At the r2SCAN+rVV10 level, Im-3m Na(100) on Pnma Ru4Si3(001) shows a work of separation of 1.60 J/m², a shortest distance across of 2.87 Å and a contact potential of -2.03 eV.

According to r2SCAN+rVV10, c-BN(110) covered by BaCu2O2(101), fit 2 has a work of separation of 0.411 J/m², a shortest distance across of 1.92 Å and an interface dipole of -0.878 eV.

At the r2SCAN+rVV10 level, CaCrO4(100) covered by rhombohedral InSe(0001) shows a work of separation of 0.268 J/m², a shortest distance across of 3.03 Å and an interface dipole of -0.0303 eV.

At the r2SCAN+rVV10 with HSE06 band edges level, TiIr3(100) on InP(100) (remark: this method failed a lab check: a barrier's change between two metals on one substrate) shows an electron barrier of 0.825 eV and a hole barrier of 0.557 eV.

At the r2SCAN+rVV10 with HSE06 band edges level, Zn3Mo2O9(001) on a SrWO4(112) substrate shows a valence offset (film less substrate) of 1.04 eV and a conduction offset (film less substrate) of -0.502 eV.

According to r2SCAN+rVV10, Sb2Te2Se(0001) covered by CsAuCl3(112) has a work of separation of 0.201 J/m², a shortest distance across of 3.26 Å and an interface dipole of 0.875 eV.

At the r2SCAN level, ZrZn2Sn (P4/mmm) shows a volume of 18 Å³/atom.

At the r2SCAN+rVV10 level, R-3m NiBr2(0001) on Fd-3m Si(110) shows a work of separation of 0.208 J/m², a shortest distance across of 3.56 Å and an interface dipole of -0.0285 eV.